* Nb$_{2}$O$_{2}$F$_{3}$ in #15: PBEsol+DMFT max. long-lived d moment (PM state) 0.317 Bohr magnetons, largest equal-time local magnetic moment of any d shell 1.404 Bohr magnetons
* Cr$_{4}$Fe$_{8}$AlGa$_{3}$ in #215: PBEsol+DMFT max. long-lived d moment (PM state) 2.265 Bohr magnetons, largest equal-time local magnetic moment of any d shell 2.747 Bohr magnetons
* ordered Hf$_{0.75}$Ti$_{0.25}$Te$_{2}$ in #166, ultrathin sheet, thickness 1 layer: PBEsol+DMFT max. long-lived d moment (PM state) 0.207 Bohr magnetons, largest equal-time local magnetic moment of any d shell 1.524 Bohr magnetons
* Fe$_{2}$Al in #141: PBEsol+DMFT max. long-lived d moment (PM state) 1.831 Bohr magnetons, largest equal-time local magnetic moment of any d shell 2.347 Bohr magnetons
* V$_{2}$CrB$_{6}$ in #191, (10$\bar{1}$0) face, 13.3 Å thin film: PBEsol+DMFT max. long-lived d moment (PM state) 0.828 Bohr magnetons, largest equal-time local magnetic moment of any d shell 2.044 Bohr magnetons, quasiparticle mass enhancement 1.447
* InCrO$_{3}$ in #62: PBEsol+DMFT (remark: not the ground state) max. long-lived d moment (PM state) 2.910 Bohr magnetons, largest equal-time local magnetic moment of any d shell 3.049 Bohr magnetons
* MgCrFe2B4 in Pmmm, N substituting for B (3-fold site), 1 in 16: PBEsol+DMFT max. long-lived d moment (PM state) 1.109 Bohr magnetons, largest equal-time local magnetic moment of any d shell 1.985 Bohr magnetons
* RhSbS$_{3}$ in #11: PBEsol+DMFT max. long-lived d moment (PM state) 0.039 Bohr magnetons, largest equal-time local magnetic moment of any d shell 1.178 Bohr magnetons
* Ti$_{3}$IrO in #63: PBEsol+DMFT max. long-lived d moment (PM state) 0.149 Bohr magnetons, largest equal-time local magnetic moment of any d shell 1.594 Bohr magnetons, quasiparticle mass enhancement 1.196
* full-Heusler MnCo$_{2}$Ge, Ga atom occupying a Ge lattice site, 1 of 8 replaced: PBEsol+DMFT max. long-lived d moment (PM state) 3.398 Bohr magnetons, largest equal-time local magnetic moment of any d shell 3.580 Bohr magnetons
* alpha-PbO2-type SnO2 in Pbcn, Mn substituting for Sn, 25% Mn: PBEsol+DMFT max. long-lived d moment (PM state) 2.984 Bohr magnetons, largest equal-time local magnetic moment of any d shell 3.177 Bohr magnetons
* paramelaconite (Cu$_{4}$O$_{3}$), As atom occupying an O lattice site (site 1 of 2), 1 of 12 replaced: PBEsol+DMFT max. long-lived d moment (PM state) 0.777 Bohr magnetons, largest equal-time local magnetic moment of any d shell 0.946 Bohr magnetons